When ordered KBr₀.₇₅Cl₀.₂₅ [Im3̄m] is calculated with DFT (PBEsol), the bulk modulus is 19 GPa. We ran HSE06@PBE on a neutral S vacancy (next to 4 Mg and 2 Zn) in ordered Mg₀.₇₅Zn₀.₂₅S [Cmmm] (calculated in a cell of 32 atoms) and found that its theoretical width of the largest electronic gap close to E_F is 1.844 eV and its theoretical energy gap between occupied and unoccupied states is 1.844 eV. We ran PET-MAD-S 1.6 (machine-learned potential) on HfTi2N3 [I4/mmm] and found that its bulk modulus is 239 GPa. When a two-dimensional crystal of SnO (stannous oxide) [Pmn2₁] (2L) is calculated with PET-MAD-S 1.6+D3(BJ) (machine-learned potential), the cleavage energy is 0.33 J/m2.